*CH3 → *CH2 + *H on NiSi2(111) (Si-terminated) was studied in RPBE//rev-vdW-DF2, where its transition-state energy relative to the adsorbed reactant equals 2.03 eV.

Within ωB97M-V//PBE0-D3(BJ), the gas-phase reaction Sc(iPr-amd)3 + H2O → Sc(OH)(iPr-amd)2 + HiPr-amd (iPr-amd: N,N'-diisopropylacetamidinato) (remark: not checked against measurements) is found to have a heat of reaction at 298 K (ΔH, negative if exothermic) of 35.1 kJ/mol, a Gibbs energy change on reaction at 298 K and 1 bar of 7 kJ/mol, a Gibbs energy change on reaction at 500 K and 1 bar of -13 kJ/mol and a Gibbs energy change on reaction at 700 K and 1 bar of -34 kJ/mol.

N(O) in m-HfO2 (on the O site with 4 Hf neighbours at a mean 2.20 Å, net spin 1 μB at charge 0 and 0 μB at charge -1, in a metastable form at charge 0) was studied in r2SCAN meta-GGA (remark: one charge is never the lowest (negative U); from an extrapolated curve; such barriers missed their lab check, and real ones can be far lower), where its Marcus barrier for conduction-band electron capture by the 0 charge state equals 1.82 eV.

Within PBEsol on HSE06 geometries, C on O's site in α-Al2O3 [R-3c] (charge 0, spin 1, about C2 symmetry, nucleus: Al with 5 O at 1.83 to 2.06 Å and 1 C at 2.09 Å, 2.09 Å from the atom with the most spin, mean of 2 alike) is found to have a N↑ − N↓ in the atom's Voronoi cell of 0.062 electrons.

the Langmuir–Hinshelwood step Rh(CH2CHCH2)2* + H* → Rh(CH2CHCH2)* + CH3CHCH2* on the Si termination of RhSi(011) (structure type MnP, lattice constants b < a < c) was studied in harmonic transition-state theory on optB88-vdW//rev-vdW-DF2 (remark: the same calculation in rev-vdW-DF2 missed its lab check on barriers; the saddle is only one stage's, and another may be higher; DFT didn't follow the whole path), where its log10 of the forward rate constant in site⁻¹ s⁻¹ at 200 °C and unit coverages equals 4.9, its log10 of the forward rate constant in site⁻¹ s⁻¹ at 300 °C and unit coverages equals 6.6, its log10 of the forward rate constant in site⁻¹ s⁻¹ at 400 °C and unit coverages equals 7.7 and its log₁₀(k_−1/s⁻¹), reverse step, per site with θ = 1 for each reacting adsorbate, T = 300 °C equals 1.7.

Within r2SCAN meta-GGA, (11-20) cleavage of GaN [#186] (wurtzite structure, cut between atomic planes 1.59 Å apart, with Ga and N outermost on both sides) (remark: not checked against measurements) is found to have a relaxed W_sep (1×1 cell, total for the two surfaces) of 3.89 J/m², an unrelaxed work of separation (both surfaces combined) of 4.81 J/m², a peak tensile stress in unrelaxed cleavage of 38.5 GPa, an opening displacement at peak traction of 0.49 angstrom and a rigid W_sep per broken bond of 2.15 eV.

Within HSE06 on r2SCAN+rVV10 geometries, antipolar orthorhombic (Pbca) HfO2 with Ti on 6.25% of the cation sites (clamped to the polar phase's (111) plane at 0% biaxial strain, in its own lowest orientation, one quasi-random Hf30Ti2O64 cell) (remark: not checked against measurements) is found to have a computed band gap E_g (counting any defect levels) of 4.68 eV.

SiO2(0001) [#152] (α-quartz structure, 16.2 Å slab, relaxed in the 1×1 cell, cut between atomic planes 0.54 Å apart, with O outermost on both sides, for the O atom 0.09 Å below the outermost atom) was studied in r2SCAN meta-GGA (remark: may depend on the slab's thickness; the slab may have begun to change phase, so it may depend on the thickness), where its outward relaxation relative to the bulk-terminated position equals 0.73 angstrom, its lateral displacement relative to the bulk-terminated position equals 0.96 angstrom, its net Bader charge equals -1.62 e and its closest O-Si contact equals 1.605 angstrom.

SiCl(CH3)3(ads) on Ni(111) was studied in rev-vdW-DF2 (remark: this method missed its lab check), where its E_ads (negative if bound) equals -0.57 eV and its reaction energy of formation from gaseous CH4, SiH4, HCl and H2 equals -0.92 eV.

ytterbium-doped wurtzite GaN (8.33% of cation sites) (stress-free, one quasi-random Ga44Yb4N48 cell, single domain) was studied in HSE06 hybrid DFT (remark: not checked against measurements), where its stress-form piezoelectric constant (e33) equals 1.05 C/m2, its stress-form piezoelectric constant (e31) equals -0.47 C/m2, its stress-form piezoelectric constant (e15) equals -0.29 C/m2 and its thin-film piezoelectric stress constant e31,f (clamped) equals -0.81 C/m2.

The reaction O-GaEt2* + H2O → O-GaEt(OH)* + C2H6 (co-reactant's ligand exchange; following O-H* + GaEt3 → O-GaEt2* + C2H6; the grafted Ga is bonded to two O of the surface) on amorphous InGaZnO4 with an areal OH density of 6.9 groups/nm² (1.16 nm² cell) was studied in rev-vdW-DF2//r2SCAN+rVV10 (remark: r2SCAN+rVV10 missed its lab check on barriers; a lower path may exist; one patch of a glass that a learned potential made; other bonds change too), where its forward reaction barrier from the adsorbed state equals 1.20 eV.

RuO2 adsorbate on Ru/Si-terminated RuSi(110) in the CsCl structure was studied in optB88-vdW//rev-vdW-DF2 (remark: the same calculation in rev-vdW-DF2 missed its lab check on binding energies; the surface itself rearranges), where its harmonic Gibbs free energy of adsorption at 10 Pa and 200 °C equals -3.96 eV, its harmonic Gibbs free energy of adsorption at 10 Pa and 300 °C equals -3.67 eV and its harmonic Gibbs free energy of adsorption at 10 Pa and 400 °C equals -3.39 eV.

Zn on Si's site in diamond cubic Si [Fd-3m] (net spin 2 μB at charge 0 and 1 μB at charge -1) was studied in HSE06 hybrid DFT (remark: the spin is unsure), where its trap level E_t − E_v (0/-1) equals 0.30 eV and its trap depth E_c − E_t (0/-1) equals 0.83 eV. When Si (Fd-3m) is measured, the defect level above the valence band is 0.31 eV (for Zn, 300 K, acceptor) and the defect level below the conduction band is 0.55 eV (for Zn, acceptor, upper of two levels).

SiBrCl3* → SiBrCl2* + Cl* on C49 TiSi2(021) (Si-terminated, a < c < b setting) was studied in rev-vdW-DF2 (remark: not checked against measurements), where its ΔE of reaction with adsorbates at infinite separation equals -1.23 eV.

A Si atom (in ClHSi; bonded to H and Cl, and to O and Ru of the surface) of reacted SiH2Cl2 (split into ClHSi (on O and Ru), H (on Ru) and Cl (on Ru)) on Ru(0001)-p(2×2)-O (θ = 1/4, hcp sites) (coverage 0.99 per nm²) was studied in RPBE ΔSCF on r2SCAN+rVV10 geometries (remark: its lab check passed, but had no case like this; other products may be lower), where its Si 2p3/2 BE (vs. E_F, one-point calibration to experiment) equals 100.43 eV.

RhH(PF3)2 adsorbed on the Al/Rh-terminated RhAl(110) surface was studied in r2SCAN+rVV10//rev-vdW-DF2 (remark: the same calculation in rev-vdW-DF2 missed its lab check), where its E_form using solid Rh and HF, PH3 and H2 gases as references equals -6.32 eV.

Within r2SCAN+rVV10, indium-doped wurtzite AlN (8.33% of cation sites) ((0001) film at +3% biaxial strain, one quasi-random Al44In4N48 cell) is found to have a theoretical density of 3.587 g/cc, an ω_eff,⊥ of the polar phonons (⊥ c) of 604 cm^-1 and an effective polar phonon frequency for E ∥ c of 566 cm^-1.

an isolated pair of neutral Cl and W atoms (lowest electronic state found, head-on collision, by centre-of-mass energy) was studied in scalar-relativistic ωB97M-V (remark: not checked against measurements; lacks spin-orbit coupling, which matters here), where its distance of closest approach r_0 at E = 1 eV equals 1.723 angstrom, its distance of closest approach r_0 at E = 3 eV equals 1.661 angstrom, its distance of closest approach r_0 at E = 10 eV equals 1.522 angstrom, its distance of closest approach r_0 at E = 30 eV equals 1.324 angstrom and its distance of closest approach r_0 at E = 100 eV equals 1.063 angstrom.

Within ωB97X-D3(BJ), the reactant complex (RC) for WF6 + Si(NH2)4 → W(NH2)F5 + SiF(NH2)3 in the gas phase (singlet; second reactant: a molecular model of an amino group; surface modeled: silicon nitride) is found to have a r(Si–F) for the bond made in the reaction of 2.87 angstrom and a bond order (Mayer) of the Si–F bond formed on going from reactants to products of 0.03.

Within DFT (PBEsol), cubic Laves phase LaOs2 (r2SCAN structure) is found to have a ρ₀λ figure of merit in the constant-mean-free-path approximation of 10.8 ×10⁻¹⁶ Ω m².

polar orthorhombic (Pca21) HfO2 with Gd on 3.12% of the cation sites, Sc on 3.12% of the cation sites and compensating vacancies on 1.56% of the O sites (stress-free, one quasi-random Hf30GdScO63 cell, single domain, axis 1 the long one and 3 along the polarization as counted from fluorite) was studied in HSE06 hybrid DFT (remark: not checked against measurements), where its stress-form piezoelectric constant (e33) equals -1.18 C/m2, its stress-form piezoelectric constant (e31) equals -1.66 C/m2, its stress-form piezoelectric constant (e32) equals -1.26 C/m2, its stress-form piezoelectric constant (e15) equals -0.27 C/m2 and its stress-form piezoelectric constant (e24) equals 0.54 C/m2.

A free-standing 0.73 nm thick (100) film of PtAl [P213] (6 atomic layers, both faces Al/Pt-terminated and cut 0.92 Å above the next Al/Pt layer, 300 K, current along the less conductive in-plane <100> axis, by projection on atomic spheres) was studied in r2SCAN meta-GGA, where its proportion of the total ballistic conductance G_bal on the Al and Pt atoms of plane 1 from the top equals 18.9 %, its proportion of the total ballistic conductance G_bal on the Al and Pt atoms of plane 2 from the top equals 20.1 %, its proportion of the total ballistic conductance G_bal on the Al and Pt atoms of plane 3 from the top equals 13.2 %, its proportion of the total ballistic conductance G_bal on the Al and Pt atoms of plane 4 from the top equals 13.7 %, its proportion of the total ballistic conductance G_bal on the Al and Pt atoms of plane 5 from the top equals 17.1 % and its proportion of the total ballistic conductance G_bal on the Al and Pt atoms of plane 6 from the top equals 17.0 %.

Mo(Zr) in m-ZrO2 (net spin 2 μB at charge 0 and 3 μB at charge -1) was studied in DD-r2SCAN (remark: the host also self-traps holes; from an extrapolated curve; such barriers missed their lab check, and real ones can be far lower), where its ΔE_b for hole capture, q = -1 (classical, from potential energy curves along the configuration coordinate) equals 2.27 eV.

LiNbO3 [#161] (LiNbO3-type structure, in compression along [10-10], other stresses relaxed) was studied in r2SCAN meta-GGA (remark: past the first instability in r2SCAN), where its E_strain at 18% compressive strain equals 261.8 meV/atom, its E_strain at 20% compressive strain equals 330.9 meV/atom, its E_strain at 21% compressive strain equals 368.3 meV/atom and its E_strain at 22% compressive strain equals 406.6 meV/atom.